IrSi in Pnma, Ge on Ir's site / PBEsol on r2SCAN geometries (remark: not checked against measurements) / dissolution energy of Ge with elemental bulk Ge and Ir as reference states 2.11 eV
the gas-phase protolysis BBr3 + HN(CH3)2 → BBr2N(CH3)2 + HBr / ωB97M-V//ωB97X-D3(BJ) (remark: this method missed its lab check on activation energies) / singlet TS enthalpy relative to isolated reactants (T = 298 K) -29.0 kJ/mol
titanium disilicide (TiSi2) in Fddd, random substitution of silicon by tin, concentration 18% on the silicon sublattice, 11.9 per 100 sites overall / r2SCAN on PBEsol geometries / g(EF), electronic density of states per atom at the Fermi level 0.36 states/(eV atom)
amorphous In-Ga-Zn oxide (In:Ga:Zn = 2:1:1), O atom (neighbours Zn at 2.05 Å (which has 4 O), In at 2.15 Å (6 O), In at 2.17 Å (6 O), In at 2.20 Å (3 O); 3.39 Å from the defect) at an O vacancy (charge 0; the missing O was bonded to 1 In and 2 Ga; nearest metals In at 1.5 Å, Ga at 1.7 Å, Ga at 2.8 Å, Zn at 3.2 Å and Zn at 3.3 Å), 1 eV broadening, energy scale calibrated to ZnO's measured peak / r2SCAN with a full core hole (remark: such values missed their lab check; a learned potential made the glass) / X-ray absorption onset E_onset at the O K edge (0.25 Mb criterion) 531.56 eV / center of mass of the O K-edge XAS spectrum between 528 and 548 eV 538.23 eV / energy of the 1st of 4 peaks in the oxygen K-edge X-ray absorption spectrum 533.8 eV / photon energy of O K-edge absorption peak 2 of 4 537.2 eV / oxygen K-edge NEXAFS peak position (3rd peak out of 4) 541.1 eV / location of the 4th of 4 maxima in the O K-edge absorption cross-section 546.4 eV